Simulation summary

We ran r2SCAN on La3Mg3Ru2 (space group C2/m) and found that its C11 is 57.0 GPa, its C12 is 35.1 GPa, its C13 is 31.7 GPa, its C22 is 73.7 GPa, its C23 is 21.7 GPa and its C33 is 103 GPa.

We ran r2SCAN+rVV10 on monoclinic C4H7LiO6 (space group P21/c) and found that its C46 is 0.2 GPa.

We ran r2SCAN+rVV10 on monoclinic Cs3GaS3 (space group C2/m) and found that its C46 is 1.3 GPa.

We ran r2SCAN on tetragonal Ti3ZnAl2 (space group P4/mmm) and found that its C11 is 223 GPa, its C12 is 44.1 GPa, its C13 is 86.7 GPa, its C33 is 179 GPa, its C44 is 117 GPa and its C66 is 44.8 GPa.

When tetragonal Y2Ru5Ga9 (space group I4/mmm) is calculated with r2SCAN, the C11 is 244 GPa, the C12 is 110 GPa, the C13 is 101 GPa, the C33 is 254 GPa, the C44 is 94.9 GPa and the C66 is 101 GPa.

When GaVO4 (space group Cmcm) is calculated with r2SCAN, the C11 is 282 GPa, the C12 is 95.8 GPa, the C13 is 68.0 GPa, the C22 is 156 GPa, the C23 is 52.7 GPa and the C33 is 180 GPa.

When tetragonal TiTaMnRh (space group P4mm) is calculated with r2SCAN, the C11 is 303 GPa, the C12 is 153 GPa, the C13 is 200 GPa, the C33 is 312 GPa, the C44 is 81.3 GPa and the C66 is 78.1 GPa.

We ran r2SCAN on orthorhombic Zr2Cu2Si3 (space group Cmcm) and found that its C11 is 260 GPa, its C12 is 91.8 GPa, its C13 is 111 GPa, its C22 is 275 GPa, its C23 is 103 GPa and its C33 is 233 GPa.

When monoclinic Sc2Pt2SbAs (space group Pm) is calculated with r2SCAN, the C46 is 10.5 GPa.

When LaNiAs (space group I41md) is calculated with r2SCAN, the C11 is 168 GPa, the C12 is 57.5 GPa, the C13 is 75.3 GPa, the C33 is 176 GPa, the C44 is 38.9 GPa and the C66 is 47.1 GPa.

When triclinic LiGeSe2 (space group P-1) is calculated with r2SCAN, the C44 is 19.6 GPa, the C55 is 11.4 GPa, the C66 is 11.3 GPa, the C14 is -0.5 GPa, the C15 is -0.9 GPa and the C16 is -2.4 GPa.

When tetragonal MgPt5Al2 (space group I4/mmm) is calculated with r2SCAN, the C11 is 283 GPa, the C12 is 153 GPa, the C13 is 160 GPa, the C33 is 261 GPa, the C44 is 89.6 GPa and the C66 is 109 GPa.

When Ni3Mo2O8(SeO3) (space group P-1) is calculated with r2SCAN+U, the C45 is 2.5 GPa, the C46 is 3.4 GPa and the C56 is 4.5 GPa.

When orthorhombic Ti4Ni2P3 (space group Amm2) is calculated with r2SCAN, the C44 is 120 GPa, the C55 is 139 GPa and the C66 is 132 GPa.

We ran r2SCAN+rVV10 on tetragonal silicon diselenide (space group I4/mcm) (remark: elastically unstable) and found that its C11 is 7.6 GPa, its C12 is 11.9 GPa, its C13 is 5.6 GPa, its C33 is 108 GPa, its C44 is 9.6 GPa and its C66 is 10.4 GPa.

When monoclinic SrNi2F8 (space group C2) is calculated with r2SCAN+U, the C46 is -7.6 GPa.